{"formula": "amorphous SiO2 with 4.1 OH per nm²", "case": "band of the rock of CH3 bonded to N (the 3rd highest in wavenumber of 4 such; one mode per cell) at the reacting site before the step O-H* + O-SiMe2(NMe2)* → (O)2SiMe2* + HNMe2 (earlier: SiMe2(NMe2)2 binds at O-H and loses NMe2 as HNMe2), 1.5 nm² cell", "xc": "r2SCAN+rVV10", "remark": "such values missed their lab check in r2SCAN+rVV10; one small patch, and a learned potential made the glass", "ν̃_harm [1/cm]": 1115}
{"formula": "beta-Si3N4", "sg": "P63/m", "case": "Mg on Si's site, charge -2, Cs symmetry, local vibrational mode: the 3rd highest of 3, mostly of atoms other than the defect's Mg", "xc": "PBEsol at r2SCAN's lattice", "remark": "may lie within the host's longitudinal optical band", "ν_harm [1/cm]": 1175}
{"formula": "diamond cubic Si", "sg": "Fd-3m", "case": "Au on Si's site next to interstitial F, charge +1, Cs but nearly C3v symmetry, local vibrational mode: the only one found about its light atoms, mainly a stretch of Si-F", "xc": "HSE06 at r2SCAN's lattice", "remark": "further local modes may be missing", "ω_harm (64-site cell, 1 k-point) [1/cm]": 818}
{"formula": "alpha-Al2O3", "case": "H(i)–H(i) pair, charge +2, C1 symmetry, local vibrational mode: the 2nd highest of 6, mainly a stretch of O-H", "xc": "HSE06 at r2SCAN's lattice", "remark": "rough, as the stretch pulls hard on its neighbours", "ν_harm [1/cm]": 3299}
{"formula": "HfO2", "sg": "Pca21", "case": "interstitial H, charge +1, C1 symmetry, local vibrational mode: the highest of 3, mainly a stretch of O-H", "xc": "r2SCAN meta-GGA", "ν_harm [1/cm]": 3566, "wavenumber ν̃ in the harmonic approximation for ²H on the defect's H site [1/cm]": 2593, "harmonic vibrational frequency with ¹⁸O substituted for ¹⁶O at an O site 0.97 Å from the defect H atom [1/cm]": 3555}